{"formula": "In1 S2 Y4", "sg": "Cmcm, #63", "case": "(001) slab, terminated by YIn over Y and, on the other side, terminated by Y over S, Y and S", "xc": "r2SCAN+rVV10", "average surface energy of the two slab faces [J m⁻²]": 1.30, "mean tensile surface stress τ (in-plane average) [N/m]": 1.1}
{"formula": "K1 O4 P1 Sr1", "sg": "Pnma, #62", "case": "(101) slab, terminated by 2 O over K, from the bulk band edges", "xc": "DFT-r2SCAN", "electron affinity (EA) [eV]": -0.32}
{"formula": "cubic Ti₂C", "case": "(111) slab, terminated by C over 4 Ti", "xc": "DFT-r2SCAN", "vacuum work function [eV]": 5.01}
{"formula": "Ag1 Ga1 Se4 Zn2", "sg": "I-42m, #121", "case": "Se vacancy (VSe), at the defect's most favorable μ limit", "xc": "r2SCAN with HSE06 band edges", "formation energy (EF = Eg/2) [eV]": 2.15}